Calculations on the reaction CHCHCHCC* → CCHCHCC* + H* on Mo(111) with harmonic transition-state theory on RPBE//rev-vdW-DF2 yield a decadic logarithm of the forward rate coefficient in s⁻¹ at 200 °C of 7.3, a decadic logarithm of the forward rate coefficient in s⁻¹ at 300 °C of 8.4, a decadic logarithm of the forward rate coefficient in s⁻¹ at 400 °C of 9.1 and a log10 of the backward rate constant in site⁻¹ s⁻¹ at 300 °C and unit coverages of 7.5. Calculations on BF$_{2}$* dissociation to BF* + F* at the (111) surface of rhodium with harmonic transition-state theory on rev-vdW-DF2 (remark: this method missed its lab check on barriers) yield a decadic logarithm of the forward rate coefficient in s⁻¹ at 200 °C of 3.2, a decadic logarithm of the forward rate coefficient in s⁻¹ at 300 °C of 4.8, a decadic logarithm of the forward rate coefficient in s⁻¹ at 400 °C of 6.0 and a log10 of the backward rate constant in site⁻¹ s⁻¹ at 300 °C and unit coverages of 9.1. Calculations on H loss from cyclo[C(CHCH$_{2}$)CCCHCH]* to the surface, giving cyclo[C(CHCH)CCCHCH]* + H*, on Ru(10-15) with harmonic transition-state theory on optB88-vdW//rev-vdW-DF2 (remark: the same calculation in rev-vdW-DF2 missed its lab check on barriers) yield a decadic logarithm of the forward rate coefficient in s⁻¹ at 200 °C of 6.8, a decadic logarithm of the forward rate coefficient in s⁻¹ at 300 °C of 7.8, a decadic logarithm of the forward rate coefficient in s⁻¹ at 400 °C of 8.5 and a log10 of the backward rate constant in site⁻¹ s⁻¹ at 300 °C and unit coverages of 6.6.